Calculated properties

Calculations on iodine substituting for selenium (ISe) (next to 4 Zn) in HgZn₂SeTe₂ (P3m1) (1 out of 6) with HSE yield a calculated largest energy gap near the Fermi level of 0.304 eV and a calculated E_gap (HOMO-LUMO) of 0.000 eV.
With r2SCAN+SOC, we obtain for LiTl (Pm-3m) a density of states within about 0.2 eV of the Fermi energy of 0.287 states/eV per atom and an average vF of 12.17 10⁵ m/s.
With r²SCAN, we obtain for BeCu₂SnS₄ (C2) a mh* (harmonic average over directions) of 0.603 m_0 and a median energy of optical excitations of 5.005 eV.
With v2-sregTM, we obtain for Ir₂Ni₄GaSi (P4̄m2) a density of states within about 0.4 eV of the Fermi energy of 0.838 states/eV per atom, a spin polarization near EF of -37.73 % and a max. atomic spin moment ms of 0.689 Bohr magnetons.
With GGA-PBEsol, we obtain for the (010) surface of Nb₅Ge (Cmmm) (slab thickness = 20.3 Å) a density of states within about 0.2 eV of the Fermi energy of 1.018 states/eV per atom.
With HSE, we obtain for a neutral indium interstitial (Inᵢ) in Co₂In₃ (P3̄m1) (simulation box of 30 atoms) a density of states within about 0.4 eV of the Fermi energy of 0.234 states/eV per atom, a spin polarization near EF of 0.16 % and a max. atomic spin moment ms of 1.687 Bohr magnetons.
With HISS, we obtain for the (110) surface of Cd₄S₃Se (Pmn2₁) (slab thickness = 10.9 Å) (remark: doubtful: it includes the strain energy of another functional's geometry) a γ_surf of 0.39 J/m2.
With LDA+U, we obtain for zinc substituting for nitrogen (ZnN) in CuBC₄N₄ (P4̄3m) (1 out of 16) a total spin magnetic moment of the cell of 3.002 Bohr magnetons and a max. atomic spin moment ms of 0.898 Bohr magnetons.
With HSE, we obtain for arsenic substituting for selenium (AsSe) (next to 4 Zn) in CdZn₃Se₂Te₂ (Pmm2) (1 out of 8) a calculated largest energy gap near the Fermi level of 1.581 eV and a calculated E_gap (HOMO-LUMO) of 0.000 eV.
With r²SCAN, we obtain for platinum substituting for nickel (PtNi) in Na₂TiNi₂S₄ (P1̄) (1 out of 6) a density of states within about 0.4 eV of the Fermi energy of 0.496 states/eV per atom.
With PET-MAD-S 1.6+D3(BJ) (machine-learned potential), we obtain for silver substituting for potassium (AgK) (site 1 of 2) in K₂PbZrSe₄ (P2/m) (1 out of 8) a substitutional energy of 3.10 eV.
With GGA-PBEsol, we obtain for the (010) surface of VNbO₄ (C2/c) (slab thickness = 10.0 Å) a calculated band gap of 0.00 eV.
Calculations on hafnium substituting for tungsten (HfW) (site 2 of 2) in Ti₃Nb₂W₂N₇ (P3m1) (12.5% Hf-doped) with vdW-DF3-opt2 yield a density of states within about 0.4 eV of the Fermi energy of 0.402 states/eV per atom.
Calculations on the (110) surface of Fr₃FeF₆ (Fm3̄m) (slab thickness = 13.5 Å) with HSE yield a γ_surf of 0.17 J/m2.
With HSE, we obtain for a neutral oxygen-site vacancy (VO) (site 4 of 4) in SrGa₄O₇ (Pmn2₁) (simulation box of 48 atoms) (remark: doubtful: the cell isn't fully relaxed) a calculated largest energy gap near the Fermi level of 3.496 eV and a calculated E_gap (HOMO-LUMO) of 3.496 eV.
Calculations on BaCaLaNbO6 (Cm) with r²SCAN yield an excess enthalpy over a mechanical mixture of C2/m Ba₂LaNbO₆ and C2/m Ca₂LaNbO₆ of 14.73 meV atom⁻¹.